DFT results

FeNiPt (Imm2) by r2SCAN → volume 13 Å^3/atom